Computed values

Tc incorporated on the Al sublattice in sapphire (aluminium oxide) (charge -1, spin 1/2, about C3 symmetry, nucleus: Al with 6 O at 1.85 to 2.00 Å, 3.54 Å from the atom with the most spin, mean of 3 alike) was studied in DD-PBE0 on HSE06 geometries, where its ²⁷Al quadrupolar coupling constant equals -6.07 MHz and its spin density integrated over the atom's Voronoi cell equals 0.001 electrons.

Hf on Al's site next to a vacancy of N in wurtzite AlN (P63mc) (charge 0, spin 1, about Cs symmetry, nucleus: Al with 4 N at 1.87 to 1.90 Å, 5.31 Å from the atom with the most spin, mean of 2 alike) was studied in HSE06, where its ²⁷Al quadrupolar coupling constant equals 1.92 MHz, its asymmetry parameter η equals 0.36, its spin density integrated over the atom's Voronoi cell equals 0.009 electrons, its net s-electron spin within the atom's projector augmented-wave sphere equals 0.003 electrons, its p-projected spin magnetization within the atom's PAW sphere equals 0.004 electrons and its d-projected spin magnetization within the atom's PAW sphere equals 0.001 electrons.